Calculated properties

With r2SCAN meta-GGA, we obtain for the (001) surface of Ti3Mo2Tc2 (Cmcm, orthorhombic) a surface formation energy of 2.54 J m⁻².
With r2SCAN meta-GGA, we obtain for the (102) surface of KAlSb4 (Pnma) (remark: perhaps lowered by a distortion) a surface formation energy of 0.47 J m⁻².
Calculations on the (0001) surface of 1T-ZrTe2 with r2SCAN+D4 yield a surface formation energy of 0.13 J m⁻².
Calculations on the (010) surface of CdAlAsS (Pmn2_1, orthorhombic) with r2SCAN meta-GGA yield a surface formation energy of 0.40 J m⁻².
Calculations on the (20-1) surface of GdAg11AlAs3Se16 (Pm, monoclinic) with r2SCAN+rVV10 (remark: perhaps lowered by a distortion) yield a surface formation energy of 0.36 J m⁻².
With GGA-PBEsol, we obtain for the (111) surface of BaCoGa6 (P4/mmm, tetragonal) (spin-unpolarized) a surface formation energy of 1.00 J m⁻².
With r2SCAN meta-GGA, we obtain for the (010) surface of LiY2CuSe4 (Pmn2_1, orthorhombic) a surface formation energy of 0.49 J m⁻².
Calculations on the (02-21) surface of Cd2Cr3IrS8 (R-3m, rhombohedral) with r2SCAN meta-GGA (remark: may be polar) yield a surface formation energy of 0.91 J m⁻².
With r2SCAN meta-GGA, we obtain for the (10-16) surface of Sc3Hf2B4N3 (P63mc) a surface formation energy of 2.69 J m⁻².
Calculations on the (10-11) surface of LiTaTe2 (P6_3/mmc, hexagonal) with r2SCAN+rVV10 yield a surface formation energy of 0.69 J m⁻².
With r2SCAN meta-GGA, we obtain for the (001) surface of PrNiGe2 (Cmcm, orthorhombic) (spin-unpolarized) a surface formation energy of 1.12 J m⁻².
Calculations on the (100) surface of Al2CS (Pm, monoclinic) with r2SCAN meta-GGA yield a surface formation energy of 0.96 J m⁻².